DFT results

At the PET-OMat-S (machine-learned potential) level, intermetallic TiRhPdCu (Pmmm) (remark: without LO-TO splitting) shows a highest phonon wavenumber at q = 0 (without LO–TO splitting) of 230 cm^-1.
According to DFT-PBEsol, K2NaAgF6 (Fm-3m) (remark: doubtful: the cells may be in different spin or electronic states, so their differences needn't come from the stated change; without LO-TO splitting) has a highest phonon wavenumber at q = 0 (without LO–TO splitting) of 479 cm^-1.
At the DFT-PBEsol level, Al4P2AsSb (R3m) (at 4 GPa) (remark: without LO-TO splitting) shows a highest phonon wavenumber at q = 0 (without LO–TO splitting) of 450 cm^-1.
At the DFT (r2SCAN) level, Sn4PbGeS2Te4 (Cm) (remark: without LO-TO splitting) shows a highest phonon wavenumber at q = 0 (without LO–TO splitting) of 253 cm^-1.
At the DFT-PBEsol level, intermetallic Pt8Sn (I4/mmm) (remark: without LO-TO splitting) shows a highest phonon wavenumber at q = 0 (without LO–TO splitting) of 180 cm^-1.
According to PET-MAD-S 1.6 (machine-learned potential), Sn2Se5 (C2/m) (remark: without LO-TO splitting) has a highest phonon wavenumber at q = 0 (without LO–TO splitting) of 233 cm^-1.
At the DFT-PBEsol level, SrAl3Si (strontium aluminum silicide) (I4mm) (remark: without LO-TO splitting) shows a highest phonon wavenumber at q = 0 (without LO–TO splitting) of 374 cm^-1.
According to DFT-PBEsol, intermetallic TiPdPtGa (F-43m) (remark: without LO-TO splitting) has a highest phonon wavenumber at q = 0 (without LO–TO splitting) of 202 cm^-1.